r2SCAN on HSE06 geometries gives P on Si's site next to a vacancy of N in β-Si3N4 (space group P63/m) (charge -1, spin 1/2, on the N site with 3 Si at a mean 1.74 Å, about C1 symmetry, nucleus: P with 3 N at 1.74 to 1.78 Å, part of the defect and with the most spin) (remark: this charge is never the stable one; the isotropic part lacks core polarization) an isotropic hfcc a(³¹P) of -153 MHz and a ³¹P dipolar HFC A_dip (A∥ = A_iso + 2A_dip) of 52.8 MHz.